First-principles data

crystal; case; method; remark; result
AlN(10-10) with all outermost Al and N atoms singly capped by F and H respectively; "etch step *Al + *NH2 + HF(g) → *Al-F + NH3(g) (HF turning NH2 into NH3; once the site has reacted with 1 HF), 0.93 nm² surface cell"; r2SCAN+rVV10; the saddle covers only a later part of the step; Δμz per cell (TS − initial surface, z pointing out of the surface) -0.29 e Å
amorphous Si2N2O with 1.7 NH2, 3.4 OH and 3.4 NH per nm²; "etch step (*NH)(*O)Si(OH)2 + H2O(g) → (*NH)Si(OH)3 + *OH (H2O breaking the Si-O back bond; once the site has reacted with 1 H2O), at the Si that starts bonded to O at 1.62, O at 1.63, O at 1.66 and N at 1.71 Å, whose 1.66 Å bond breaks, 1.18 nm² cell"; r2SCAN+rVV10; "its edge-sharing tetrahedra may be unusually reactive; one patch of a glass that a learned potential made; one site of one small amorphous model; the surface is metastable, as it has a lower form"; dipole change Δμ per cell along the outward surface normal (adsorbed-product state minus starting surface) 0.01 e Å
dimerized Si0.5Ge0.5(100)-(2×1) with all dimer atoms singly capped by chlorine; "etch step (*Si)2SiCl2 + HCl(g) → (*Si)SiCl3 + *SiH (HCl breaking the Si-Si back bond; once the site has reacted with 1 Cl2), silicon atom with starting bonds of 2.04 and 2.06 Å to chlorine and 2.33 and 2.33 Å to silicon, losing the 2.33 Å bond, 1.22 nm² simulation cell"; r2SCAN+rVV10; "includes the strain of a crowded layer; one random arrangement of the alloy"; "Δμz per cell (TS − initial surface, z pointing out of the surface) 0.12 e Å; q_Hirshfeld(reacting Cl, TS) 0.04 e; q_Hirshfeld(reacting H, TS) 0.02 e; dipole change Δμ per cell along the outward surface normal (adsorbed-product state minus starting surface) 0.04 e Å"
H-terminated Ge(111) (one H per surface Ge atom); etch step (*Ge)GeH2Cl + H2O(g) → *GeH + GeH2Cl(OH)(g) (H2O breaking the last Ge-Ge back bond), 1.25 nm² surface cell; r2SCAN+rVV10; -; "Δμz per cell (TS − initial surface, z pointing out of the surface) 0.48 e Å; q_Hirshfeld(reacting O, TS) -0.16 e; q_Hirshfeld(reacting H, TS) 0.09 e; change in outward dipole moment per cell after the reaction step and removal of any gaseous product, relative to the surface before the step 0.17 e Å"